| compound | space group | functional | volume [A^3/atom] |
|---|---|---|---|
| orthorhombic Sc₃CrC₄ | Immm | r2SCAN | 11.5 |
| orthorhombic YCo₂GaC | Cmcm | PBEsol | 13.3 |
| trigonal CaSiTeO₆ | P312 | SCAN | 11.8 |
| monoclinic Cr₅Te₈ | - | r2SCAN | 25.9 |
| Ca2WMoO8 | I-4 | r2SCAN | 13.0 |
| cubic Cs₂PdH₆ | Fm3̄m | r2SCAN | 20.2 |
| tetragonal Zn₂PI | I4̄2d | r2SCAN | 25.7 |
| tetragonal YAsSe | P4/nmm | r2SCAN+rVV10 | 22.0 |